At the r²SCAN level, ZrVW (Imma) shows a colour CIELAB (L*) of 83, a colour CIELAB (a*) of -2, a colour CIELAB (b*) of 2 and a colour CIELAB (C*) of 3.
At the r²SCAN level, orthorhombic AlAuPd (Cmcm) shows a colour CIELAB (L*) of 85, a colour CIELAB (a*) of 5, a colour CIELAB (b*) of 28 and a colour CIELAB (C*) of 29.
According to r²SCAN, cubic Ta<sub>15</sub>W (Pm-3m) has a colour CIELAB (L*) of 69, a colour CIELAB (a*) of 8, a colour CIELAB (b*) of -4 and a colour CIELAB (C*) of 8.
At the r²SCAN level, tetragonal As<sub>4</sub>Cu<sub>3</sub>La<sub>2</sub>Ni (P-4m2) shows a colour CIELAB (L*) of 77, a colour CIELAB (a*) of 0.00, a colour CIELAB (b*) of 4 and a colour CIELAB (C*) of 4.
According to r²SCAN, tetragonal F<sub>2</sub>O<sub>2</sub>PdRaSr (I4mm) has a colour CIELAB (L*) of 42, a colour CIELAB (a*) of -1, a colour CIELAB (b*) of -9 and a colour CIELAB (C*) of 9.
According to r²SCAN, tetragonal Hf<sub>3</sub>NbZn<sub>2</sub> (P4/mmm) has a colour CIELAB (L*) of 76, a colour CIELAB (a*) of 1, a colour CIELAB (b*) of -1 and a colour CIELAB (C*) of 1.
At the r²SCAN level, hexagonal PdZnZr (P-62m) shows a colour CIELAB (L*) of 80, a colour CIELAB (a*) of 0.00, a colour CIELAB (b*) of 3 and a colour CIELAB (C*) of 3.
At the r²SCAN level, Ti6CN3 (P21/m) shows a colour CIELAB (L*) of 76, a colour CIELAB (a*) of 1, a colour CIELAB (b*) of 4 and a colour CIELAB (C*) of 4.
According to r²SCAN, tetragonal GaMg<sub>2</sub>Sn<sub>3</sub> (P4/mmm) has a colour CIELAB (L*) of 93, a colour CIELAB (a*) of 0.00, a colour CIELAB (b*) of 1 and a colour CIELAB (C*) of 1.
At the r²SCAN level, Nb2W3 (I4/mmm) shows a colour CIELAB (L*) of 80, a colour CIELAB (a*) of 1, a colour CIELAB (b*) of 2 and a colour CIELAB (C*) of 3.
According to r²SCAN, tetragonal GaNiPd (P4/nmm) has a colour CIELAB (L*) of 76, a colour CIELAB (a*) of 3, a colour CIELAB (b*) of 2 and a colour CIELAB (C*) of 3.
At the r²SCAN level, hexagonal Ga<sub>2</sub>Pd<sub>3</sub>Y (P6/mmm) shows a colour CIELAB (L*) of 80, a colour CIELAB (a*) of -4, a colour CIELAB (b*) of 18 and a colour CIELAB (C*) of 19.